Computed values

r2SCAN meta-GGA gives Mo3Al5 (space group P4/mmm) (+1.5% shear strain between [110] and [001]) an average nearest-neighbor distance of 2.688 Å, a shortest center-to-vertex distance in the Al coordination polyhedron of 2.687 Å and a maximum distance from Al to its first-shell neighbors of 2.842 Å.
GGA-PBE predicts that monoclinic Fe3Pd5Ag2 (space group C2/m, no. 12) has a maximum local spin moment of 3.260 Bohr magnetons.
GGA-PBE gives orthorhombic HfTi2Ta3N6 (space group Pmm2, no. 25) (+0.75% [001] uniaxial strain) an a-axis lattice constant of 3.093 Å, a b lattice parameter of 4.374 Å, a length of lattice vector c of 9.419 Å, a volumetric mass density of 11.74 g cm⁻³, an average nearest-neighbor distance of 2.174 Å and a shortest center-to-vertex distance in the Ti coordination polyhedron of 2.138 Å.
MACE-MPA-0 (machine-learned potential) gives tetragonal Na3AsS4 (sodium tetrathioarsenate) (space group P-42_1c, no. 114) (under biaxial strain of +1.2% in the (100) plane) a mean atomic volume of 23 Å^3/atom.
GGA-PBEsol gives trigonal MgCd2Te3 (space group P3m1, no. 156) (remark: without LO-TO splitting) a maximum zone-center phonon frequency (no LO-TO splitting) of 256 cm^-1.
optB88-vdW gives cubic CaTi2GeO6 (space group Fm-3m, no. 225) (under 6 GPa pressure) a calculated lowest direct band-gap energy E_dir of 2.057 eV.
r2SCAN meta-GGA predicts that monoclinic CrMnB8 (space group C2/m, no. 12) has a magnetic moment of 0.1 μB per atom.
r2SCAN meta-GGA gives trigonal ordered InP0.5Sb0.5 (space group P3m1, no. 156) a volumetric mass density of 5.234 g cm⁻³, an average nearest-neighbor distance of 2.644 Å, an a-axis lattice constant of 4.404 Å, a length of lattice vector c of 21.67 Å and a mean distance between the phosphorus site and the 4 closest atoms of 2.628 Å.